First-principles data

## LaScNi2Sn2 (C2/m), neutral Ni vacancy, 24-atom cell, from the pure elements
r2SCAN+rVV10 results
ΔEf: 1.1 eV

## InN₈ScY₆ (P2/m, monoclinic), neutral missing Y atom (v_Y) (site 4 of 4), supercell size: 32 atoms, reference: pure elements
DFT (PBEsol) results
ΔEf: 9.4 eV

## Ge₂Ir (Fm3̄m, cubic), neutral missing Ge atom (v_Ge), supercell of 24 atoms, under germanium-rich conditions
r2SCAN meta-GGA results
ΔEf: 1.4 eV

## GaIn₅S₈ (I4̄, tetragonal), neutral missing In atom (v_In) (6-fold site), supercell size: 28 atoms, reference: pure elements
r2SCAN meta-GGA results
ΔEf: -0.4 eV